r2SCAN run on ZrCu2Cs2Te4 (C222, No. 21), -1.5% biaxial strain in the (001) plane finished: strain-induced change in total energy = 2.661 meV per atom, half-trace of the in-plane stress tensor (compression negative) = -0.796 GPa
revPBE0 run on Al4In2As3P3 (P3m1, No. 156), -0.75% biaxial strain in the (0001) plane finished: theoretical smallest valence-to-conduction band gap at the same k-point = 2.636 eV
PBEsol run on Ba2Mg2Sb3 (C2/m) (remark: doubtful: the gap is so narrow that the bands may be inverted) finished: harmonic mean of the directional hole effective masses = 0.378 m_e
PBEsol run on NbCs2Cl4I2 (I4/mmm, No. 139) finished: N(E) within ~0.2 eV of EF = 1.124 states/eV per atom
TM run on ZnPtVLi (F-43m, No. 216) finished: theoretical bandgap energy = 0.2 eV
MACE-MPA-0 (machine-learned potential) run on SnNi2Y2 (Immm, No. 71) finished: formation energy = -0.6 eV/atom
PBEsol run on Ba4ZnO5 (I4) finished: harmonic mean of the directional hole effective masses = 1.486 m_e
r2SCAN+D3(BJ) run on Mo2Se3Te (P-1, No. 2), P-1 order with 46% unlike pairs finished: formation energy = -0.5 eV/atom